WCr2 (P63/mmc), (10-10) slab, film thickness 12.4 Å | HISS (remark: doubtful: it includes the strain energy of another functional's geometry) | surface energy: 3.61 J/m2